We ran GGA-PBEsol on ordered BeZn2.5Hg1.5Te5 in Pm, No. 6 and found that its hole mass (harmonic mean over directions) is 0.147 m_e, its median energy of the optical transitions is 3.903 eV and its energy of mixing from BeZn4Te5 and BeHg4Te5 in the R3m structure is 6.581 meV/atom.
We ran EAM (force field) on a (1 1 0)-oriented CuAg7 surface in P4/mmm, No. 123 (10.1 Å film) and found that its surface energy is 0.96 J/m².
We ran HISS on CuSr2 in I4/mmm, No. 139 and found that its theoretical band gap is 0.00 eV.
When V_Si⁰ (site 4 of 4) in SnSi2 in P2/m, No. 10 (24-atom cell, Si-rich) is calculated with PET-MAD-S 1.6 (machine-learned potential), the defect formation energy is 1.49 eV.